Simulation summary

At the r2SCAN level, a (010) slab of ordered Sn₀.₅Ge₀.₂₅Si₀.₂₅ [Pm] (10.6-Å-thick slab passivated with hydrogen) shows a distance between the film's outermost nuclei other than H of 8.820 Å and a shortest distance between two atoms other than H of 2.403 Å.

At the HSE06 level, a (100) slab of Co1 Ni1 Pd1 [C2/m] (5.3 Å thick film) shows a density of states within about 0.2 eV of the Fermi level of 0.268 states/eV per atom, a spin polarisation near the Fermi level of -4.88 % and a largest spin moment on one atom of 2.303 μB.

According to r2SCAN+rVV10, V substituting for Mo in alpha-MoO3 [Pnma] (12.5% V) has a calculated gap between filled and empty levels of 0.000 eV.

According to r2SCAN, a (110) slab of Ag1 Co2 Ni1 [P4mm] (7.3 Å thick film) has a density of states within about 0.2 eV of the Fermi level of 0.844 states/eV per atom, a spin polarisation near the Fermi level of -68.01 % and a largest spin moment on one atom of 2.008 μB.

At the r2SCAN level, Al6 Ni5 Pt1 [Cmmm] shows a lattice constant a of 4.099 Å, a lattice constant b of 12.31 Å and a lattice constant c of 5.814 Å.

At the MACE-MPA-0 (machine-learned potential) level, Hf4 N4 O1 [I4/m] shows a shear modulus (Hill average) of 109.4 GPa, a Young's modulus (Hill average) of 277.7 GPa, an elastic constant C11 of 302.9 GPa, an elastic constant C12 of 168.5 GPa, an elastic constant C13 of 114.2 GPa and an elastic constant C33 of 407.8 GPa.

According to vdW-DF2, the neutral La vacancy in La2 P4 Pt1 Rh3 [C222] (30-atom host supercell) has a density of states within about 0.4 eV of the Fermi level of 0.564 states/eV per atom.

According to PBEsol, the neutral Te vacancy (4-fold site) in As1 Sc4 Te4 [C2/m] (27-atom simulation cell, with respect to the elemental phases) has a formation energy of 3.10 eV.

At the HISS level, Al4 Fe3 [I4/mmm] shows a net magnetic moment of 0.94 μB/atom.

According to r2SCAN, a (100) slab of Ga1 In3 N5 Sc1 [Imm2] (6.9 Å thick film) (remark: doubtful: the cells may differ in a second way, such as a distortion that only some of them made, so their differences needn't come from the stated change) has an ionization energy of 5.08 eV.

According to HSE06, a Zr-on-vanadium substitution (site 3 of 5) in Mo2 V9 [C2/m] (dopant: Zr, 5.56%) has a density of states within about 0.4 eV of the Fermi level of 0.899 states/eV per atom.

At the rMS-RPBEl level, orthorhombic BiVO₄ (remark: doubtful: it includes the strain energy of another functional's geometry) shows a formation energy of -1.74 eV/atom.

At the HSE03 level, Nb1 Ti1 [I4/mmm] shows a density of states within about 0.4 eV of the Fermi level of 1.399 states/eV per atom.

At the optPBE-vdW level, the (100) surface of FePt2Ni6 [C2/m] (7.7 Å film) shows a net magnetic moment of 0.86 μB/atom.

At the r2SCAN level, neutral Sc on the Y site (site 3 of 4) in N2 Sc1 Y1 [Pmm2] (32-atom host supercell) shows a mean outward shift of the defect site's first shell of neighbours of -0.058 Å and a largest shift of a host atom of 0.082 Å.

At the HSE06+D3(BJ) level, a vanadium-on-Ta substitution (site 2 of 2) in 4H(b)-TaSe₂ (dopant: V, 25%) shows a density of states within about 0.4 eV of the Fermi level of 0.303 states/eV per atom and a largest spin moment on one atom of 1.390 μB.